amorphous InGaZnO4 with 6.9 OH per nm², band of the Ga-O stretch of O bonded to two Ga and In (one mode per cell) at the reacting site before the step O-GaMe2* + H2O → O-GaMe(OH)* + CH4 (earlier: GaMe3 binds at O-H and loses Me as CH4), 1.2 nm² cell / DFT-PBEsol (remark: such values missed their lab check in r2SCAN+rVV10; one small patch, and a learned potential made the glass; noisy force constants) / harmonic vibrational frequency 539 cm⁻¹
α-cristobalite SiO$_{2}$(101) surface with 4.9 single silanol groups per nm², band of the O-H stretch of weakly hydrogen-bonded OH bonded to Hf and Si (one mode per cell) at the reacting site after the step Hf-O-H* + AlMe3 → Hf-O-AlMe2* + CH4 (earlier: HfCl4 binds at O-H and loses Cl as HCl, then H2O replaces the grafted group's Cl with OH, releasing HCl (three times)), 1.6 nm² cell / r2SCAN+rVV10 (remark: such values missed their lab check in r2SCAN+rVV10; the product may have lower forms) / harmonic vibrational frequency 3634 cm⁻¹ / harmonic vibrational frequency upon H-to-D isotopic substitution 2645 cm⁻¹